Computed values

1. CaPdAuGa₂(100) surface [P4/nmm], 8.4 Å slab: DFT-HSE06 (remark: doubtful) density of states within about 0.2 eV of the Fermi level 0.511 states/eV per atom
2. ordered Ga₀.₃₇₅Al₀.₆₂₅P₀.₆₂₅As₀.₃₇₅ [Cm]: GFN1-xTB (tight binding) shear modulus (Hill average) 34.98 GPa, Young's modulus (Hill average) 89.26 GPa, Poisson's ratio (Hill average) 0.276, Vickers hardness (empirical estimate) 5.282 GPa
3. Sc₅In₂Al(100) surface [I4/mmm], 4.5 Å slab: r2SCAN+D3(BJ)-ATM density of states within about 0.2 eV of the Fermi level 1.129 states/eV per atom
4. ordered Mg₀.₄Cd₀.₆S(112̄0) surface [R3̄m], 5.6 Å slab: HISS (remark: doubtful: it includes the strain energy of another functional's geometry) surface energy 0.96 J/m²
5. CaMgAuIn, slab cut parallel to the (110) plane, ≈12-Å-thick layer with the outermost In substituted by Zn, indices in the ordered crystal's lattice basis: HSE12s work function 3.73 eV
6. Dy₄Ir₇Ge₆ [Im3̄m]: DFT-PBEsol density of states within about 0.4 eV of the Fermi level 1.443 states/eV per atom, spin polarisation near the Fermi level -73.84 %, largest spin moment on one atom 4.792 μB
7. Y₂IrPdC [P4/mmm], Lu_{Y} center, 1 of 12 replaced: vdW-DF-cx (remark: doubtful: it includes the strain energy of another functional's geometry) substitution energy 0.07 eV
8. YIrSi [Pnma], (010) surface, 6.3 Å film: TASK work function 3.59 eV
9. Mg₄IrCu₂(0001) surface [R3̄m], 7.0 Å slab: DFT (LDA) density of states within about 0.2 eV of the Fermi level 0.627 states/eV per atom
10. Mg₂TiGa [P4/mmm], Mo_{Ti} center, 1 of 8 replaced: rMS-RPBEl (remark: doubtful: it includes the strain energy of another functional's geometry) substitution energy 0.95 eV
11. ordered PbSnSe₀.₅S₀.₅Te [Pmm2]: DFT-HSE06 (remark: doubtful: it includes the strain energy of another functional's geometry) energy of mixing from PbSnSeTe and PbSnSTe in the Pmm2 structure 1.799 meV/atom
12. GaB₂N₃ [Amm2]: GLLB-SC hole mass (harmonic mean over directions) 2.445 m_e
13. Hf2Zr4AgAu [P4/mmm]: DFT-PBEsol volume 20.6 Å³ per atom
14. CsZnBr3 [C2/m]: DFT (LDA) (remark: doubtful: it relaxed to a cell whose proportions differ from the given one's by over 8%) bulk modulus 18 GPa
15. TiSn7O16 [C2]: DFT-PBEsol energy of mixing from TiO2 and SnO2 in the Pbcn structure 8.577 meV/atom
16. Pr₂Ni₂ON₃ [Fmmm]: SevenNet-l3i5 (machine-learned potential) (remark: doubtful: it relaxed to a cell whose proportions differ from the given one's by over 8%) shear modulus (Hill average) 66.04 GPa, Young's modulus (Hill average) 168.3 GPa, highest zone-centre vibration of the computed cell 577.9 cm⁻¹, Poisson's ratio (Hill average) 0.274, longitudinal speed of sound in a polycrystal 5.444 km/s, transverse speed of sound in a polycrystal 3.036 km/s
17. ruthenium dioxide [Pa3̄]: r2SCAN+SOC density of states within about 0.4 eV of the Fermi level 0.514 states/eV per atom
18. Sc6ZnAl5 [Cmmm], neutral Sc vacancy (14-fold site), 36-atom cell: DFT-r2SCAN density of states within about 0.4 eV of the Fermi level 0.499 states/eV per atom
19. YCuP [P6₃/mmc], neutral Va_{P} center, 24-atom supercell: DFT-r2SCAN mean outward shift of the defect site's first shell of neighbours -0.028 Å, largest shift of a host atom 0.028 Å
20. GdVO4 [I41/amd], Bi substituting for V, 1 in 6: DFT-HSE06 theoretical widest gap near the Fermi level 3.716 eV, theoretical gap between filled and empty levels 3.716 eV, net spin moment of the cell 42 μB, largest spin moment on one atom 6.955 μB
21. MgTiCu₄ [F4̄3m], Zr_{Ti} center, 1 of 4 replaced: DFT-PBEsol substitution energy -0.53 eV
22. Ru₅Pt₄ [I4/mmm]: DFT-r2SCAN lattice constant a 8.181 Å, lattice constant c 3.836 Å, density 16.63 g/cm³, mean distance to the nearest neighbour 2.646 Å, shortest distance between two atoms 2.632 Å
23. SnTi₃O₇ [P2₁/m]: DFT-HSE06 theoretical widest gap near the Fermi level 2.524 eV, theoretical gap between filled and empty levels 2.524 eV
24. ordered Ta₀.₈₇₅Nb₀.₁₂₅(100) surface [I4/mmm], 9.3 Å slab: DFT-r2SCAN (remark: doubtful) density of states within about 0.2 eV of the Fermi level 1.339 states/eV per atom